Within r2SCAN molecular dynamics, one impact of a neutral 5 eV F atom on initially adsorbate-free p(2×2) asymmetric-dimer Si(100) slab with F added at an areal density of 13.5 nm⁻² (normal impact, aimed 0.1 Å from the top Si atom, perpendicular distances of the path 1.30 Å to F 0.8 Å above the top and 1.50 Å to F 0.6 Å above the top, slab temperature 0 K, at the largest force on the projectile) (remark: one trajectory, not a mean) is found to have a force on the bombarding species of 25.5 eV/Å, a rNN(projectile–Si) of 1.31 Å and a projectile depth d below the host's uppermost atom (d < 0 above it) of -1.47 Å.